## LiSnNO (space group R3m)
SevenNet-l3i5 (machine-learned potential) results
remark: without LO-TO splitting
highest optical phonon frequency at Γ: 578 1/cm